## CHCOH* → COH* + CH* on Ni(111)
harmonic transition-state theory on RPBE//rev-vdW-DF2 results
log10 of the forward rate constant in s⁻¹ (200 °C): 2.8
log10 of the forward rate constant in s⁻¹ (300 °C): 4.6
log10 of the forward rate constant in s⁻¹ (400 °C): 5.9
log10 of the backward rate constant in s⁻¹ (300 °C, per site at unit coverages): 3.6
log10 of the reaction probability per collision from the gas (300 °C): 0.0

## reaction MoCp(CO)(NO)* → MoCp(CO)* + NO* on Mo(111)
harmonic transition-state theory on rev-vdW-DF2 results
remark: this method missed its lab check on barriers; the saddle has no imaginary mode on a rigid slab
log10 of the forward rate constant in s⁻¹ (200 °C): 10.9
log10 of the forward rate constant in s⁻¹ (300 °C): 11.1
log10 of the forward rate constant in s⁻¹ (400 °C): 11.3
log10 of the backward rate constant in s⁻¹ (300 °C, per site at unit coverages): 10.2

## the reaction CN* → C* + N* on Co/Si-terminated CoSi(100)
harmonic transition-state theory on RPBE//rev-vdW-DF2 results
log10 of the forward rate constant in s⁻¹ (200 °C): -13.9
log10 of the forward rate constant in s⁻¹ (300 °C): -9.3
log10 of the forward rate constant in s⁻¹ (400 °C): -6.0

## reaction Ru(dmpd)2* → Ru(CH3C(CH)CHC(CH2)CH3)(dmpd)* + H* on Ru(0001) precovered with 3.8 NH per nm², 1.59 nm² cell, dmpd: 2,4-dimethylpentadienyl
harmonic transition-state theory on RPBE//rev-vdW-DF2 results
remark: the barrier may be too low, as DFT didn't follow the whole path; may be too fast, as any rise to the separated fragments isn't counted; the reactant is unbound in this method, so this means little
log10 of the forward rate constant in s⁻¹ (200 °C): 4.3
log10 of the forward rate constant in s⁻¹ (300 °C): 5.8
log10 of the forward rate constant in s⁻¹ (400 °C): 6.9

## dissociation of adsorbed Ni(CO)<sub>3</sub> into adsorbed Ni(CO)<sub>2</sub> and CO on the Si-terminated NiSi<sub>2</sub>(111) surface
harmonic transition-state theory on RPBE//rev-vdW-DF2 results
remark: the saddle has no imaginary mode on a rigid slab
log10 of the forward rate constant in s⁻¹ (200 °C): 9.9
log10 of the forward rate constant in s⁻¹ (300 °C): 10.3
log10 of the forward rate constant in s⁻¹ (400 °C): 10.6
log10 of the backward rate constant in s⁻¹ (300 °C, per site at unit coverages): 12.1

## the reaction CH3CH2CH* → CH3CH2C* + H* on Si/Ti-terminated C54-TiSi2(131) (axes a < b < c)
harmonic transition-state theory on RPBE//rev-vdW-DF2 results
log10 of the forward rate constant in s⁻¹ (200 °C): 4.9
log10 of the forward rate constant in s⁻¹ (300 °C): 6.4
log10 of the forward rate constant in s⁻¹ (400 °C): 7.4
log10 of the backward rate constant in s⁻¹ (300 °C, per site at unit coverages): 9.5

## dissociation of adsorbed CH<sub>3</sub>NC(CH<sub>3</sub>)NCH into adsorbed CH<sub>3</sub>NC(CH<sub>3</sub>)N and CH on the Al-terminated RuAl(100) surface
harmonic transition-state theory on r2SCAN+rVV10//rev-vdW-DF2 results
remark: the same calculation in rev-vdW-DF2 missed its lab check on barriers
log10 of the forward rate constant in s⁻¹ (200 °C): 2.4
log10 of the forward rate constant in s⁻¹ (300 °C): 4.4
log10 of the forward rate constant in s⁻¹ (400 °C): 5.8

## decomposition of adsorbed Al(CH<sub>3</sub>CH(CH<sub>2</sub>)CH<sub>3</sub>)2Br to adsorbed Al(CH<sub>3</sub>CH(CH<sub>2</sub>)CH<sub>3</sub>)2 and adsorbed Br on γ-TiAl(110) with Al termination
harmonic transition-state theory on RPBE//rev-vdW-DF2 results
log10 of the forward rate constant in s⁻¹ (200 °C): 11.5
log10 of the forward rate constant in s⁻¹ (300 °C): 11.7
log10 of the forward rate constant in s⁻¹ (400 °C): 11.8
log10 of the backward rate constant in s⁻¹ (300 °C, per site at unit coverages): 10.8
log10 of the reaction probability per collision from the gas (300 °C): -6.9

## splitting of chemisorbed HCN into adsorbed CH and a nitrogen adatom on Si-terminated TaSi<sub>2</sub>(10-12)
harmonic transition-state theory on optB88-vdW//rev-vdW-DF2 results
remark: the same calculation in rev-vdW-DF2 missed its lab check on barriers
log10 of the forward rate constant in s⁻¹ (200 °C): 4.9
log10 of the forward rate constant in s⁻¹ (300 °C): 6.3
log10 of the forward rate constant in s⁻¹ (400 °C): 7.4
log10 of the reaction probability per collision from the gas (300 °C): 0.0

## Ni(PF<sub>3</sub>)<sub>4</sub>* fragmentation step giving Ni(PF<sub>3</sub>)<sub>3</sub>* + PF<sub>3</sub>* on a NiAl(110) slab with an Al/Ni mixed termination
harmonic transition-state theory on optB88-vdW//rev-vdW-DF2 results
remark: the same calculation in rev-vdW-DF2 missed its lab check on barriers
log10 of the forward rate constant in s⁻¹ (200 °C): 1.1
log10 of the forward rate constant in s⁻¹ (300 °C): 3.3
log10 of the forward rate constant in s⁻¹ (400 °C): 4.9
log10 of the backward rate constant in s⁻¹ (300 °C, per site at unit coverages): -5.8
log10 of the reaction probability per collision from the gas (300 °C): -9.2

## NH<sub>2</sub>NH* dissociation to NH<sub>2</sub>N* + H* at the (111) surface of copper
harmonic transition-state theory on optB88-vdW//rev-vdW-DF2 results
remark: the same calculation in rev-vdW-DF2 missed its lab check on barriers
log10 of the forward rate constant in s⁻¹ (200 °C): 0.0
log10 of the forward rate constant in s⁻¹ (300 °C): 2.6
log10 of the forward rate constant in s⁻¹ (400 °C): 4.4
log10 of the backward rate constant in s⁻¹ (300 °C, per site at unit coverages): 5.6

## the reaction Ir(CH2CHCH2)2* → Ir(CH2CHCH2)* + CH2CHCH2* on Al/Ir-terminated IrAl(110)
harmonic transition-state theory on optB88-vdW//rev-vdW-DF2 results
remark: the same calculation in rev-vdW-DF2 missed its lab check on barriers; a bond is so stretched that an adsorbate may be little more than its pieces; no saddle, and the path may rise further
log10 of the forward rate constant in s⁻¹ (200 °C): 8.9
log10 of the forward rate constant in s⁻¹ (300 °C): 9.6
log10 of the forward rate constant in s⁻¹ (400 °C): 10.0

## surface reaction CH<sub>2</sub>CCHC(CH<sub>2</sub>)O* → CH<sub>2</sub>CCHCCH<sub>2</sub>* + O* on the Si-terminated PtSi(011) surface (axes b < a < c)
harmonic transition-state theory on optB88-vdW//rev-vdW-DF2 results
remark: the same calculation in rev-vdW-DF2 missed its lab check on barriers
log10 of the forward rate constant in s⁻¹ (200 °C): -3.6
log10 of the forward rate constant in s⁻¹ (300 °C): -0.6
log10 of the forward rate constant in s⁻¹ (400 °C): 1.6

## fragmentation of surface-bound Mo((CH<sub>3</sub>)<sub>3</sub>CN) into adsorbed atomic molybdenum and adsorbed (CH<sub>3</sub>)<sub>3</sub>CN on the silicon-terminated Mo<sub>3</sub>Si(110) facet
harmonic transition-state theory on optB88-vdW//rev-vdW-DF2 results
remark: the same calculation in rev-vdW-DF2 missed its lab check on barriers
log10 of the forward rate constant in s⁻¹ (200 °C): 1.4
log10 of the forward rate constant in s⁻¹ (300 °C): 3.4
log10 of the forward rate constant in s⁻¹ (400 °C): 4.8
log10 of the backward rate constant in s⁻¹ (300 °C, per site at unit coverages): 6.7

## the reaction H2O* → OH* + H* on N/Ti-terminated TiN(100)
harmonic transition-state theory on optB88-vdW//rev-vdW-DF2 results
remark: the same calculation in rev-vdW-DF2 missed its lab check on barriers
log10 of the forward rate constant in s⁻¹ (200 °C): 8.7
log10 of the forward rate constant in s⁻¹ (300 °C): 9.3
log10 of the forward rate constant in s⁻¹ (400 °C): 9.7
log10 of the backward rate constant in s⁻¹ (300 °C, per site at unit coverages): 6.1
log10 of the reaction probability per collision from the gas (300 °C): -0.9

## C<sub>2</sub>H<sub>6</sub>* dissociation to C<sub>2</sub>H<sub>5</sub>* + H* at the (111) surface of rhodium
harmonic transition-state theory on optB88-vdW//rev-vdW-DF2 results
remark: the same calculation in rev-vdW-DF2 missed its lab check on barriers
log10 of the forward rate constant in s⁻¹ (200 °C): 6.1
log10 of the forward rate constant in s⁻¹ (300 °C): 7.1
log10 of the forward rate constant in s⁻¹ (400 °C): 7.8
log10 of the backward rate constant in s⁻¹ (300 °C, per site at unit coverages): 8.0
log10 of the reaction probability per collision from the gas (300 °C): -4.0

## the reaction Al(CH3CH(CH2)CH3)(iPr-amd)* → Al(iPr-amd)* + CH3CH(CH2)CH3* on Al-terminated θ-CuAl2(001), iPr-amd: N,N'-diisopropylacetamidinate
harmonic transition-state theory on RPBE//rev-vdW-DF2 results
remark: the saddle has no imaginary mode on a rigid slab
log10 of the forward rate constant in s⁻¹ (200 °C): 3.5
log10 of the forward rate constant in s⁻¹ (300 °C): 5.2
log10 of the forward rate constant in s⁻¹ (400 °C): 6.3
log10 of the backward rate constant in s⁻¹ (300 °C, per site at unit coverages): 5.2

## ε-TaN(10-11) surface reaction NH<sub>3</sub>(ad) + I(ad) → NH<sub>2</sub>(ad) + HI(ad) (N termination)
harmonic transition-state theory on rev-vdW-DF2 results
remark: this method missed its lab check on barriers
log10 of the forward rate constant in s⁻¹ (200 °C, per site at unit coverages): -9.6
log10 of the forward rate constant in s⁻¹ (300 °C, per site at unit coverages): -5.8
log10 of the forward rate constant in s⁻¹ (400 °C, per site at unit coverages): -3.1
log10 of the backward rate constant in s⁻¹ (300 °C, per site at unit coverages): 4.7

## dissociation of Al(CH<sub>3</sub>CH(CH<sub>2</sub>)CH<sub>3</sub>)2(acac)* into Al(CH<sub>3</sub>CH(CH<sub>2</sub>)CH<sub>3</sub>)(acac)* and CH<sub>3</sub>CH(CH<sub>2</sub>)CH<sub>3</sub>* on Al/Co-terminated CoAl(110), acac: acetylacetonate
harmonic transition-state theory on RPBE//rev-vdW-DF2 results
remark: the program warned about an electronic state; an earlier saddle may be higher; the reactant is unbound in this method, so this means little
log10 of the forward rate constant in s⁻¹ (200 °C): 1.4
log10 of the forward rate constant in s⁻¹ (300 °C): 3.4
log10 of the forward rate constant in s⁻¹ (400 °C): 4.8

## reaction SiN(CH3)2* → N(CH3)2* + Si* on Si-terminated hexagonal MoSi2(10-11)
harmonic transition-state theory on RPBE//rev-vdW-DF2 results
log10 of the forward rate constant in s⁻¹ (200 °C): 2.1
log10 of the forward rate constant in s⁻¹ (300 °C): 3.8
log10 of the forward rate constant in s⁻¹ (400 °C): 5.0
log10 of the backward rate constant in s⁻¹ (300 °C, per site at unit coverages): 6.5

## decomposition of CH<sub>2</sub>CH* into CH<sub>2</sub>C* and H* over Ni/Si-terminated NiSi(010) (lattice constants ordered b < a < c)
harmonic transition-state theory on rev-vdW-DF2 results
remark: this method missed its lab check on barriers; the barrier may be too low, as DFT didn't follow the whole path
log10 of the forward rate constant in s⁻¹ (200 °C): 3.9
log10 of the forward rate constant in s⁻¹ (300 °C): 5.5
log10 of the forward rate constant in s⁻¹ (400 °C): 6.7
log10 of the backward rate constant in s⁻¹ (300 °C, per site at unit coverages): 4.2

## reaction N2* → 2 N* on Sc/Si-terminated ScSi(010) (axes c < a < b)
harmonic transition-state theory on optB88-vdW//rev-vdW-DF2 results
remark: the same calculation in rev-vdW-DF2 missed its lab check on barriers; an earlier saddle may be higher; no saddle was found on the path
log10 of the forward rate constant in s⁻¹ (200 °C): 11.3
log10 of the forward rate constant in s⁻¹ (300 °C): 11.6
log10 of the forward rate constant in s⁻¹ (400 °C): 11.8
log10 of the reaction probability per collision from the gas (300 °C): 0.0

## the reaction CH3CNCH3* → CH3NCCH2* + H* on Al/Sc-terminated Al3Sc(111)
harmonic transition-state theory on RPBE//rev-vdW-DF2 results
log10 of the forward rate constant in s⁻¹ (200 °C): 3.3
log10 of the forward rate constant in s⁻¹ (300 °C): 5.0
log10 of the forward rate constant in s⁻¹ (400 °C): 6.1
log10 of the backward rate constant in s⁻¹ (300 °C, per site at unit coverages): 5.9

## splitting of chemisorbed CH<sub>3</sub>CH(CH<sub>3</sub>)CH<sub>3</sub> into adsorbed CH<sub>3</sub>CH(CH<sub>2</sub>)CH<sub>3</sub> and a hydrogen adatom on Al-terminated Al<sub>3</sub>Ta(110)
harmonic transition-state theory on RPBE//rev-vdW-DF2 results
remark: the reactant is unbound in this method, so this means little
log10 of the forward rate constant in s⁻¹ (200 °C): -5.6
log10 of the forward rate constant in s⁻¹ (300 °C): -2.5
log10 of the forward rate constant in s⁻¹ (400 °C): -0.3